[r2SCAN+rVV10] bare Ru(0001), surface Ru atom (bonded to 9 Ru, and to Ni of the adsorbate; level with the adsorbate-free surface's top heavy atom) beside the adsorbed product of the step Ni(CO)4 → Ni(CO)3* + CO*, coverage 0.99 per nm² (remark: the product may have lower forms): Ru-Ru bond length (min) = 2.56 Å, d_max(Ru–Ru) = 2.82 Å, d(Ru–Ni_ads) = 2.41 Å